Within r2SCAN molecular dynamics, the recoil ejection of Si from the surface of F- and NH-containing amorphous Si3N4 after atomic rearrangement (T = 0 K, cell area A = 1.16 nm², E_recoil = 18.44 eV, outward and ⊥ surface, Si bound to 4 substrate N atoms, height −1.73 Å relative to the topmost atom, single trajectory) (remark: a learned potential made the glass) is found to have a pull-back force on Si at 4.94 fs of 11.61 eV/Å, a pull-back force on Si at 10.74 fs of 2.80 eV/Å, a pull-back force on Si at 17.17 fs of 2.97 eV/Å, a pull-back force on Si at 22.92 fs of 3.18 eV/Å, a pull-back force on Si at 30.52 fs of 4.57 eV/Å and a pull-back force on Si at 39.32 fs of 3.68 eV/Å.

Within r2SCAN molecular dynamics, the recoil ejection of Si from the surface of amorphous SiO2 with 1.4 free OH per nm² (kick along the outward normal to the Si atom, which has 4 Si-O bonds to the surface and lies 1.27 Å below the highest atom, 1.45 nm² cell at 0 K, one trajectory after a recoil of 23.43 eV) (remark: a learned potential made the glass) is found to have a pull-back force on Si at 43.38 fs of 2.55 eV/Å, a pull-back force on Si at 55.38 fs of 1.50 eV/Å, a pull-back force on Si at 71.88 fs of 0.64 eV/Å and a pull-back force on Si at 88.38 fs of 0.27 eV/Å.